DFT results

the reaction Al(Me-amd)(CH3)2* → Al(CH3)2* + Me-amd* on Ru(10-11) (Me-amd: N,N'-dimethylacetamidinate) was studied in RPBE//rev-vdW-DF2, where its energy barrier for the surface reaction from the adsorbed initial state equals 0.37 eV and its saddle-point energy with respect to the gaseous reactant equals -0.05 eV.
the reaction SiH2Br2* → SiH2Br* + Br* on Mo(110) was studied in RPBE//rev-vdW-DF2 (remark: it probably has a faster way to split; further bonds break past the saddle), where its energy barrier for the surface reaction from the adsorbed initial state equals 0.19 eV and its saddle-point energy with respect to the gaseous reactant equals -1.46 eV.
Within rev-vdW-DF2, BF* dissociation to B* and F* on the Rh(211) surface (remark: this method missed its lab check) is found to have an energy barrier for the surface reaction from the adsorbed initial state of 1.62 eV.
Within r2SCAN+rVV10//rev-vdW-DF2, CH3NC(CH3)NC* → CH2NC(CH3)NC* + H* on Ir(111) (remark: the same calculation in rev-vdW-DF2 missed its lab check) is found to have an energy barrier for the surface reaction from the adsorbed initial state of 0.45 eV.